DFT results

- GaP (space group R-3m, rhombohedral): revPBE+D3(BJ) hole mass (harmonic mean over directions) 0.231 m_e; vs observed: GaP (sphalerite, F-43m): hole mass 0.67 m_e
- Hg4SeTe3 (space group P-43m, cubic): PBE+D3 volume 33.8 Å³ per atom
- orthorhombic ZnSiN2 (space group Pna21, orthorhombic), -0.5% biaxial strain parallel to (001): PBE0@PBE calculated smallest direct gap 5.942 eV
- Zn2CdS3 (space group R3, rhombohedral), +2% biaxial strain parallel to (0001): HSE06@PBE calculated band gap 2.57 eV
- cubic Y2O3: PBE (remark: doubtful) hole mass (harmonic mean over directions) 4.631 m_e
- Zr4CAs4 (space group I4/mmm, tetragonal), at 0.5 GPa: PBEsol volume 25.6 Å³ per atom
- Ti3ZrS8 (space group P-4m2, tetragonal): r²SCAN density 3.193 g/cm³, mean distance to the nearest neighbour 2.397 Å, lattice constant a 4.898 Å, lattice constant c 10.65 Å, mean distance from the S site to its 3 nearest neighbours 2.450 Å
- B2 RuSi: r²SCAN formation energy -0.65 eV per atom; vs observed: RuSi (phase not stated): formation enthalpy -67 kJ/mol (298 K)
- CdI2-type SnSe2, -3% biaxial strain parallel to (0001): PBE+D3(BJ) calculated band gap 0.35 eV; vs observed: unstrained SnSe2 (P-3m1): band gap 1.0 eV
- SnTaZrSe6 (space group P3m1, trigonal), at 4 GPa: LDA density of states within about 0.2 eV of the Fermi level 0.316 states/eV per atom
- WSe2, nanosheet: revPBE ionization energy 5.01 eV
- PbGe2 (space group P-3m1, trigonal): PET-OMAD-S (machine-learned potential) elastic constant C44 17.90 GPa, Poisson's ratio (Hill average) 0.308, longitudinal speed of sound in a polycrystal 3.265 km/s, transverse speed of sound in a polycrystal 1.718 km/s, elastic Debye temperature 187.1 K